Calculated properties

V_N–2F complex near the SiO2/GaN(1-100) interface, depth in GaN = 0.5 Å, relative to interface 1
functional: HISS
remark: one site in one model; includes a wider rearrangement of the stack; the carrier is trapped on other atoms nearby; not checked against measurements
binding energy (positive if bound) relative to 2 free F atoms (charge 0 before and after): 9.50 eV

reaction NiCp(NO)* → Ni(cyclo[CCHCHCHCH])(NO)* + H* on Ni-terminated δ-Ni2Si(100) (axes b < a < c) precovered with 4.8 I per nm², periodic surface cell of 1.05 square nanometres
functional: RPBE//rev-vdW-DF2
remark: the reactant is unbound in this method, so this means little
activation barrier from the adsorbed reactant: 1.11 eV

gaseous WCl5(NiPr2)⁺, doublet, cation of: pentachloro(diisopropylamido)tungsten
functional: ωB97X-D3(BJ)
remark: the ion is at best metastable
Hirshfeld charge on the W atom: 0.62 e
least positive Hirshfeld charge on one Cl atom: -0.01 e
most positive Hirshfeld charge on one Cl atom: 0.04 e
Hirshfeld charge on the diisopropylamido ligand: 0.38 e
Hirshfeld spin population on the W atom: -0.01
lowest Hirshfeld spin population on one Cl atom: -0.01

aluminium (space group Fm-3m), 90° Lomer dislocation, Burgers vector 1/2⟨110⟩, line along ⟨110⟩, glide plane (001), core structure: compact, dipole array with cores 42 Å apart
functional: RPBE on PBEsol geometries
remark: not checked against measurements
line energy (core and elastic parts): 0.627 eV/Å

the reaction Co(CH3C(CH2)CH3)(tmeda)Cl* → Co(tmeda)Cl* + CH3C(CH2)CH3* on Al/Co-terminated CoAl(110), tmeda: tetramethylethylenediamine
functional: harmonic transition-state theory on rev-vdW-DF2
remark: this method missed its lab check on barriers; a bond is so stretched that an adsorbate may be little more than its pieces
log10 of the forward rate constant in s⁻¹ (200 °C): 5.8
log10 of the forward rate constant in s⁻¹ (300 °C): 7.5
log10 of the forward rate constant in s⁻¹ (400 °C): 8.6

a 5-atom Au cluster on bare RuAl(110), unreacted with the surface
functional: r2SCAN+rVV10
remark: this method missed its lab check; the program warned about an electronic state; the slab's magnetism may be an artefact
energy of the heaped or upright form less the flat-lying form: 0.39 eV

bare monoclinic HfO2(-111), etch step F2(g) → F (on 1 Hf) + F (on 2 Hf), with the surface's O-Hf and O-O formed, and Hf-O parted (F2 breaking its F-F bond), 1.31 nm² cell
functional: HSE06-D3(BJ)//r2SCAN+rVV10
remark: not checked against measurements; other bonds change too
reaction energy (from the separated reactants to the product): -3.25 eV

α-cristobalite SiO2(101) with 4.9 single silanols per nm², band of the umbrella of CH3 bonded to Si (3 modes per cell) at the reacting site before the step O-SiMe3* + ZrCl4 → O-ZrCl3* + SiMe3Cl (earlier: SiMe3(NMe2) binds at O-H and loses NMe2 as HNMe2), 1.6 nm² cell
functional: r2SCAN+rVV10
remark: such values missed their lab check in r2SCAN+rVV10
harmonic wavenumber (intensity-weighted mean): 1272 cm-1
harmonic wavenumber with D in place of H: 1013 cm-1

bond-breaking step that turns adsorbed PF3 into adsorbed PF2 plus fluorine adatom on Co/Si-terminated CoSi2(110)
functional: RPBE//rev-vdW-DF2
activation barrier from the adsorbed reactant: 0.99 eV
energy of the transition state relative to the gas-phase reactant: 0.05 eV

the reaction Cu(CH3CH(CH2)CH3)* → Cu(CH3C(CH2)CH3)* + H* on Al/Cu-terminated η2-CuAl(001) (axes b < c < a)
functional: rev-vdW-DF2
remark: this method puts whole depositions too far uphill
reaction energy (each species adsorbed separately): 0.38 eV

additional gold atom in the amorphous Mo2C matrix, geometry-optimized from the largest cavities, site average
functional: r2SCAN
remark: this method missed its lab check; a learned potential made the glass; a lower path may be missing; other atoms move most in some hops; some hops don't start from their lowest state; single hops understate the barrier to diffusion
barrier of the easiest single hop: 1.29 eV
solution energy at the easiest hop's saddle (against bulk Au): 3.64 eV

H-transfer step from adsorbed CNH to the Pt(111) surface, CNH* → CN* + H*
functional: RPBE//rev-vdW-DF2
activation barrier from the adsorbed reactant: 1.33 eV

magnesium monoxide (space group Fm-3m), Ga substitutional on Mg complexed with a B substitutional on Mg (GaMg–BMg), charge 0, Cs symmetry, local vibrational mode: the 3rd highest of 3, mainly a stretch of Ga-B
functional: HSE06 at r2SCAN's lattice
remark: its lab check passed, but had no case like this; may lie within the host's longitudinal optical band
harmonic wavenumber: 722 cm-1

tungsten monocarbide (space group P-6m2), Re diffusion via vacancies, substitutional on the W site, paired with V_W
functional: r2SCAN
Bader charge of Re (at the transition state): 1.07 e
magnetic moment of Re (at the transition state): 0 μB
relaxation volume (at the transition state): -0.7 Å³
shortest Re-C distance (at the transition state): 2.14 Å

hafnium zirconate (space group Pc), Ta substitutional on Hf complexed with a Sr substitutional on Hf (TaHf–SrHf), polar orthorhombic phase, Hf and Zr in alternate (001) planes, charge -1, atom: O with 1 Ta at 1.86 Å, 1 Zr at 2.19 Å and 1 Sr at 2.44 Å, 1.9 Å from the defect
functional: r2SCAN
Bader charge of O (ground state): -1.22 e
change in the Bader charge of O (from the perfect crystal): 0.10 e

ZB indium monophosphide, Ta substitutional on In (TaIn), spin state with total moment 1 μB for defect charge +1 and 2 μB for defect charge 0
functional: r2SCAN
mass-weighted displacement ΔQ between the charge states (+1/0): 1.36 amu^½ Å
largest displacement of an atom between the charge states (+1/0): 0.04 Å

wurtzite aluminium nitride (space group P63mc), Zn substitutional on Al complexed with a Hf substitutional on Al (ZnAl–HfAl), charge +1, spin 1/2, about Cs symmetry, nucleus: Al with 4 N at 1.87 to 1.90 Å, 1.9 Å from the atom with the most spin, mean of 2 alike
functional: HSE06
remark: the isotropic part lacks core polarization
isotropic ²⁷Al hyperfine coupling a: -23.9 MHz
axial ²⁷Al hyperfine coupling b (A∥ = a + 2b): 0.99 MHz

ZB gallium monoarsenide, H in an interstitial position complexed with antisite As on the Ga sublattice (H(i)–As(Ga)), spin state with total moment 1 μB for defect charge 0 and 0 μB for defect charge -1
functional: HSE06
remark: one charge is never the lowest (negative U); such values missed their lab check
relaxation energy (charge 0, from the geometry of charge -1): 0.11 eV
Huang Rhys factor (charge 0, from the geometry of charge -1): 5.0
effective phonon energy (charge 0, along the 0/-1 configuration coordinate): 20 meV
relaxation energy (charge -1, from the geometry of charge 0): 0.11 eV
Huang Rhys factor (charge -1, from the geometry of charge 0): 5.1
effective phonon energy (charge -1, along the 0/-1 configuration coordinate): 20 meV

ZrSiO4 (space group I41/amd), Y on Zr's site, charge 0, spin 1/2, about C1 symmetry, nucleus: O with 1 Si at 1.66 Å and 2 Zr at 2.22 to 2.29 Å, 2.32 Å from the atom with the most spin
functional: HSE06
remark: the defect's images may have set the spin's place
principal ¹⁷O hyperfine value (smallest in size): 5.19 MHz
principal ¹⁷O hyperfine value (middle in size): 6.57 MHz
principal ¹⁷O hyperfine value (largest in size): -160 MHz
core-polarization part of the isotropic ¹⁷O hyperfine coupling: 46.7 MHz

sphalerite-structure GaN:(Zn,Ge) with 4.17 at.% Zn and 4.17 at.% Ge relative to all cations, fully relaxed, single Ga44Zn2Ge2N48 SQS
functional: r2SCAN
remark: not checked against measurements
energy relative to the wurtzite phase: 19.5 meV per formula unit

a-In2O3, O atom (bonded to 4 In; 3.21 Å from the defect) at an O vacancy holding one H (charge +1; as H on metal; the missing O was bonded to 4 In; nearest metals In at 2.3 Å, In at 2.4 Å, In at 2.5 Å, In at 2.6 Å and In at 3.5 Å)
functional: HSE06 on r2SCAN geometries
remark: such values missed their lab check; a learned potential made the glass
quadrupole coupling C_Q of ¹⁷O: 2.31 MHz

tantalum trialuminide (space group I4/mmm), TiAl3-type (D022) structure, pulled in tension along [100] under a constant hydrostatic pressure of 4 GPa, other stresses allowed to relax, with stress and strain zeroed at the pressurized state
functional: r2SCAN
true tensile stress (at 1% tensile strain): 2.40 GPa
true tensile stress (at 2.5% tensile strain): 5.94 GPa
true tensile stress (at 5% tensile strain): 11.6 GPa
true tensile stress (at 7.5% tensile strain): 16.7 GPa
true tensile stress (at 10% tensile strain): 20.9 GPa
true tensile stress (at 12.5% tensile strain): 24.1 GPa

tetragonal strontium titanium oxide, Mn substitutional on Ti (MnTi), spin state with total moment 3 μB for defect charge 0 and 4 μB for defect charge -1
functional: DD-r2SCAN
remark: depends on the cell's size; may include a distortion of the host itself
mass-weighted displacement ΔQ between the charge states (0/-1): 2.78 amu^½ Å
largest displacement of an atom between the charge states (0/-1): 0.21 Å

a-GaZnO (Ga:Zn = 5:1), O atom (bonded to 3 Ga; 3.60 Å from the defect) at an O vacancy holding one H (charge +1; as H on metal; the missing O was bonded to 2 Ga and 1 Zn; nearest metals Ga at 1.8 Å, Ga at 2.2 Å, Zn at 2.4 Å, Ga at 2.9 Å and Ga at 3.1 Å)
functional: r2SCAN
remark: not checked against measurements; a learned potential made the glass; without the cell's charged background, about 0.2 eV higher per unit of positive charge; with the core hole its sign may differ
initial-state O 1s binding-energy shift (relative to its element's mean in the defect-free film): -0.03 eV
initial-state O 1s binding-energy shift (relative to the same atom without the defect): 0.07 eV

GaSb:P (F-43m, N_P = 5.5×10²⁰ cm⁻³, 3.12% of Sb sites), periodic dopant array, charge state q = 0, cell fixed to the undoped r2SCAN+rVV10 lattice, no SOC
functional: r2SCAN
remark: not checked against measurements
shift on doping of the lowest level into which the conduction band edge splits: -0.157 eV
spectral weight of the lowest level into which the conduction band edge splits: 73 %
shift on doping of the second-lowest level into which the conduction band edge splits: 0.144 eV
spectral weight of the second-lowest level into which the conduction band edge splits: 24 %

a-InGaO (In:Ga = 1:5), In atom (neighbours O at 2.10, 2.15, 2.18, 2.18, 2.21 and 2.42 Å; nearest metal Ga at 2.98 Å; 3.75 Å from the defect) at an O vacancy holding one H (charge 0; as H on metal; the missing O was bonded to 3 Ga; nearest metals Ga at 2.1 Å, Ga at 2.3 Å, Ga at 2.5 Å, Ga at 3.2 Å and In at 3.4 Å)
functional: HSE06 on r2SCAN geometries
remark: a learned potential made the glass; this form is never the stable one in HSE06
net s spin on the atom (in its PAW sphere): 0.002 electrons
net p spin on the atom (in its PAW sphere): 0.000 electrons
net d spin on the atom (in its PAW sphere): 0.000 electrons

(110) ZnF2 surface, reaction Zn* + DME(g) → Zn(DME)* (DME = 1,2-dimethoxyethane) at a top Zn atom (originally bonded to 5 F), in-plane supercell area: 1.65 nm2
functional: HSE06-D3(BJ)//r2SCAN+rVV10
remark: not checked against measurements
reaction energy of the ligand's uptake: -1.76 eV

protonolysis reaction Si(OCH3)3(OH)(g) + H2O(g) → Si(OCH3)2(OH)2(g) + CH3OH(g)
functional: PBE0-D3(BJ)//ωB97X-D3(BJ)
remark: the same calculation in ωB97M-V missed its lab check on activation energies
activation enthalpy at 298 K (from separated reactants, singlet path): 75.4 kJ/mol

acetic acid adsorbed on β-Si3N4(0001) with 6.0 Cl and 6.0 NH per nm², adsorbed without dissociation, 0.67/nm²
functional: rev-vdW-DF2//r2SCAN+rVV10
remark: not checked against measurements
adsorption energy (negative if bound): -0.26 eV

cubic scandium(III) oxide (space group Ia-3), N substitutional on O complexed with an Al substitutional on Sc (NO–AlSc), charge +4, C1 symmetry, local vibrational mode: the 6th highest of 6 found about its light atoms
functional: r2SCAN
remark: may lie within the host's longitudinal optical band
share of the mode's kinetic energy (on an O 1.33 Å from the defect's N, the higher in share of 2 such): 0.17
share of the mode's kinetic energy (on an O 1.33 Å from the defect's N, the lower in share of 2 such): 0.16
share of the mode's kinetic energy (on the defect's N): 0.10
share of the mode's kinetic energy (on a nearby O): 0.10
share of the mode's kinetic energy (on the defect's Al): 0.09

an O vacancy with added 2 H near the interface of Hf0.5Zr0.5O2/SiO2 on Si(001), 0.1 Å into the amorphous SiO2 from interface 2, the first interface of SiO2 with Hf0.5Zr0.5O2
functional: HSE06
remark: one site in one model; not checked against measurements
binding energy (positive if bound) relative to 2 separate atoms of interstitial H 2.1 Å into the amorphous SiO2 (Fermi level at the VBM of Si): 0.41 eV
binding energy (positive if bound) relative to 2 separate atoms of interstitial H 2.1 Å into the amorphous SiO2 (Fermi level at mid-gap of Si): 0.84 eV
binding energy (positive if bound) relative to 2 separate atoms of interstitial H 2.1 Å into the amorphous SiO2 (Fermi level at the CBM of Si): 0.59 eV

diamond (carbon), substitutional Mg atom complexed with a substitutional Al atom (MgC–AlC), charge 0, spin 1/2, about Cs symmetry, nucleus: C with 3 C at 1.48 to 1.63 Å, 1 Mg at 1.83 Å and 1 Al at 2.23 Å, 3.02 Å from the atom with the most spin, mean of 2 alike
functional: HSE06
isotropic ¹³C hyperfine coupling a: 19.2 MHz
axial ¹³C hyperfine coupling b (A∥ = a + 2b): 8.09 MHz
net spin on the atom (in its Voronoi cell): 0.064 electrons
net s spin on the atom (in its PAW sphere): 0.004 electrons
net p spin on the atom (in its PAW sphere): 0.043 electrons